{"compound": "the reaction Rh(C2H4)2Cp(g) + 15/2 H2(g) → Rh(s) + 2 C2H4(g) + 5 CH4(g)", "method": "RPBE//rev-vdW-DF2", "remark": "this method missed its lab check, putting depositions too far uphill", "reaction energy (electronic) [eV]": -6.50, "ΔG at 200 °C with each gas at 1 bar [eV]": -5.08, "ΔG at 300 °C with each gas at 1 bar [eV]": -5.00, "ΔG at 400 °C with each gas at 1 bar [eV]": -4.90}